r2SCAN+rVV10 gives the reaction O-SiPh(OMe)2* + H2O → O-SiPh(OH)(OMe)* + MeOH (co-reactant's ligand exchange; following O-H* + SiPh(OMe)3 → O-SiPh(OMe)2* + MeOH; the grafted Si is bonded to one O of the surface) on α-cristobalite SiO2(101) surface with a single-silanol density of 4.9 nm⁻² (A = 1.63 nm² per surface cell) a transition-state interatomic distance of the Si–O bond made in the reaction of 1.79 Å, a TS bond distance H-O, shorter of the two bonds formed in the reaction of 1.26 Å, a TS bond distance H-O, longer of the two bonds formed in the reaction of 1.39 Å, a R(O-H) in the transition-state geometry, shorter of the two bonds broken of 1.07 Å, a transition-state interatomic distance of the O–H bond broken in the reaction, larger of two values of 1.16 Å and a R(Si-O) in the transition-state geometry, bond broken of 1.93 Å. r2SCAN+rVV10 predicts that the etch step (*Si)Si(OH)3 + H2O(g) → *SiH + Si(OH)4(g) (H2O breaking the last Si-Si back bond) on Si(111) with one H on each top Si atom (surface area of 1.15 nm² per cell) (remark: the reference surface relaxed to a lower form) has a r(Si-O) at the TS, bond formed of 1.81 Å, a r(Si-H) at the TS, bond formed of 2.48 Å, an interatomic O-H distance in the activated complex (bond cleaved by the reaction) of 0.99 Å, a Si-Si distance at the transition state, a bond that the reaction breaks of 3.08 Å and a lower limit of the imaginary vibrational frequency at the transition state of 144 1/cm.